First-principles data

According to r²SCAN, HfMnCo2B2 (P6/mmm, hexagonal) has a theoretical density of 9.94 g/cm³, a signed distance to the hull of all other phases (positive above) of 176 meV/atom, a cohesive energy of 5.67 eV/atom and a Fermi-level density of states of 0.33 per eV per atom.